[HSE06 ΔSCF on r2SCAN+rVV10 geometries] fluorinated monoclinic HfO2(-111) with a surface F density of 18.3 × 10¹⁴ cm⁻², O atom (bonded to C, and to Hf of the surface) of intact adsorbed acetone, coverage 0.76 per nm² (remark: not checked against measurements; the surface is metastable, as it has a lower form; a bond of the surface opens): core-level O 1s binding-energy shift (relative to O bonded to C in gaseous acetone) = 1.67 eV
[HSE06 ΔSCF on r2SCAN+rVV10 geometries] α-cristobalite SiO2(101) slab terminated by 2.4 Me3SiO and 2.4 OH groups per nm² of surface, O atom (in a molecule with no bond to the surface; bonded to C; accepting an H bond from O) of intact adsorbed benzaldehyde, coverage 0.61 per nm² (remark: not checked against measurements; one of several forms of this termination; at best metastable, as a reacted form is lower): core-level O 1s binding-energy shift (relative to O bonded to C in gaseous benzaldehyde) = -0.34 eV
[HSE06 ΔSCF on r2SCAN geometries] baddeleyite (zirconia), lanthanum-chlorine pair (La_{Zr}–Cl_{O}), charge +2, on the O site with 3 Zr at 2.05 to 2.16 Å, atom: O with 1 Cl at 1.81 Å, 2 Zr at 2.20 to 2.27 Å and 1 La at 2.43 Å, 1.8 Å from the defect (remark: such values missed their lab check): O 1s BE shift referenced to the same crystallographic site in the pristine host = 1.76 eV, O 1s core-level binding energy shift relative to the average over O sites in the perfect crystal = 1.51 eV
[PBEsol ΔSCF on HSE06 geometries] SiO2-on-Si(001) system compressed by 1.5% along both in-plane axes, O atom (bonded to 2 Si at 1.62 to 1.64 Å with an angle of 131°; 2.5 Å from the defect's centre; 2.9 Å into the amorphous SiO2 from the interface) at an O vacancy (charge 0; 2.7 Å into the amorphous SiO2 from the interface) in a stack (remark: atoms' shifts narrowly missed their lab check; one small model of the interface): oxygen 1s binding energy minus its average over the interior of the amorphous SiO2 lacking the defect = -0.53 eV, initial-state (IS) core-level shift ΔEIS of O 1s, with the mean binding energy inside the defect-free amorphous SiO2 taken as zero = -0.12 eV, O 1s binding energy shift arising from final-state effects, relative to the average line inside the amorphous SiO2 in the absence of the defect = -0.41 eV
[HSE06 ΔSCF on r2SCAN geometries] amorphous ternary oxide containing indium and zinc in a mole ratio of 1 to 2, O atom (neighbours Zn at 1.90 Å (which has 4 O), Zn at 1.91 Å (4 O), Zn at 1.92 Å (4 O); 2.16 Å from the defect) at an O vacancy (charge 0; the missing O was bonded to 2 In and 2 Zn; nearest metals Zn at 2.1 Å, Zn at 2.2 Å, In at 2.3 Å, In at 2.6 Å and Zn at 3.3 Å) (remark: not checked against measurements; a learned potential made the glass): O 1s core-level binding energy shift relative to the O average in the defect-free film = -0.59 eV
[r2SCAN ΔSCF] amorphous In-Ga-Zn-O (In:Ga:Zn = 1:3:2), O atom (neighbours Ga at 1.92 Å (which has 4 O), Ga at 1.94 Å (4 O), Zn at 2.01 Å (3 O), Zn at 2.07 Å (4 O); 3.51 Å from the defect) at an O vacancy holding one H (charge +1; as H on metal; the missing O was bonded to 1 Ga and 3 Zn; nearest metals Zn at 1.9 Å, Zn at 1.9 Å, Ga at 2.4 Å, Zn at 3.0 Å and Ga at 3.4 Å) (remark: not checked against measurements; a learned potential made the glass; without the cell's charged background, about 0.2 eV higher per unit of positive charge): O 1s core-level binding energy shift relative to the O average in the defect-free film = 0.87 eV
[r2SCAN ΔSCF] sapphire (alumina), hafnium-germanium pair (Hf_{Al}–Ge_{Al}), charge 0, atom: O with 2 Al at 1.78 to 1.79 Å and 1 Hf at 2.04 Å, 2.0 Å from the defect (remark: such values missed their lab check): O 1s core-level shift relative to the perfect crystal = -0.97 eV, initial-state O 1s binding-energy shift with respect to the pristine crystal = -0.61 eV, ΔEB(O 1s) due to final-state effects (vs. the pristine host) = -0.36 eV
[r2SCAN ΔSCF] amorphous Ga2O3, O atom (neighbours Ga at 1.81 Å (which has 4 O), Ga at 1.89 Å (5 O), Ga at 1.94 Å (5 O)), defect-free, quenched sample 5 (remark: not checked against measurements; a learned potential made the glass): O 1s core-level binding energy shift relative to the O average in the defect-free film = -0.71 eV
[r2SCAN ΔSCF] A-type lanthanum oxide, zirconium-silicon pair (Zr_{La}–Si_{La}), charge +2, atom: O with 1 Si at 1.68 Å, 1 Zr at 2.20 Å and 2 La at 2.54 Å, 1.7 Å from the defect (remark: such values missed their lab check): O 1s BE shift referenced to the same crystallographic site in the pristine host = 1.62 eV, O 1s core-level binding energy shift relative to the average over O sites in the perfect crystal = 1.75 eV, O 1s initial-state CLS vs. the equivalent site in defect-free bulk = 0.94 eV, final-state term of the O 1s CLS (referenced to the equivalent site in the defect-free bulk) = 0.68 eV
[r2SCAN ΔSCF] amorphous ZrO2 between TiN(001) electrodes with 5.2 more O per nm², O atom (bonded to 1 Ti at 1.97 Å and 2 Zr at 2.09 to 2.10 Å; 0.4 Å from the defect's centre; 2.0 Å into the amorphous ZrO2 from the electrode's outer plane) at an O vacancy (2.0 Å into the amorphous ZrO2 from the electrode's outer plane) in a stack (remark: atoms' shifts narrowly missed their lab check; one small model of the interface; includes a wider rearrangement of the stack; atoms move off their sites; the defect has rebonded away from its first site; the shift's zero is unsure by a few tenths of an eV): O 1s binding energy minus its average over sites 3 to 5.5 Å from the metal in amorphous ZrO2 without the defect = 0.43 eV
[r2SCAN ΔSCF] amorphous In-Ga-Zn oxide (In:Ga:Zn = 3:2:1), O atom (neighbours Ga at 1.89 Å (which has 4 O), In at 2.25 Å (5 O), In at 2.35 Å (6 O), In at 2.36 Å (5 O); 2.48 Å from the defect) at an O vacancy holding one H (charge +1; as H on metal; the missing O was bonded to 4 In; nearest metals In at 2.0 Å, In at 2.2 Å, In at 2.2 Å, In at 2.3 Å and Ga at 3.3 Å) (remark: not checked against measurements; a learned potential made the glass; without the cell's charged background, about 0.2 eV higher per unit of positive charge): O 1s core-level binding energy shift relative to the O average in the defect-free film = -0.11 eV
[PBEsol ΔSCF on r2SCAN geometries] rock-salt magnesium oxide, hydrogen-scandium pair (H_{i}–Sc_{Mg}), charge 0, atom: O with 5 Mg at 2.10 to 2.14 Å and 1 Sc at 2.19 Å, 2.2 Å from the defect (remark: such values missed their lab check): O 1s core-level shift relative to the perfect crystal = 0.06 eV